r2SCAN+D3(BJ) run on HfZr2SnSe8 (P-3m1), V substituting for Sn, 1 in 4 (remark: doubtful: the moment doesn't fit the electron count, so bands are partly filled on this k-mesh) finished: theoretical widest DOS gap near the Fermi level EF = 0.264 eV, theoretical electronic gap between occupied and empty levels = 0.000 eV
HSE run on Pb5Se3Te2 (Immm, no. 71), neutral vacant lead site (VPb) (site 3 of 3), 30-atom simulation cell finished: theoretical widest DOS gap near the Fermi level EF = 0.958 eV, theoretical electronic gap between occupied and empty levels = 0.000 eV
GGA-PBEsol run on Rb2YScS4, (11-20) slab, thickness ≈ 8 Å, Na substituted for the outermost Rb finished: theoretical band gap = 2.29 eV
r²SCAN run on Co3Ga3Ge (R-3m, no. 166), neutral antisite germanium on the cobalt sublattice (GeCo), 28-atom cell, μi = μi(pure element) finished: defect formation enthalpy ΔHf = 2.92 eV
vdW-DF-C09 run on Mg4ZnGa (110) (P4/mmm, no. 123), 11.5 Å thick film (remark: doubtful: it includes the strain energy of another functional's geometry) finished: surface formation energy = 0.98 J/m²
DFT-LDA run on Al3As2Sb (P63mc), (10-10) surface, 7.1 Å film finished: VBM depth below vacuum = 4.97 eV
HSE run on LaY4 (R-3m, no. 166) finished: electronic density of states near the Fermi level (within about 0.4 eV) = 1.313 states/eV per atom
DFT-LDA run on IrRhZnAl (F-43m, no. 216), silver dopant on a rhodium site (AgRh), 1/8 substitution (remark: doubtful: it includes the strain energy of another functional's geometry) finished: substitution energy = 1.16 eV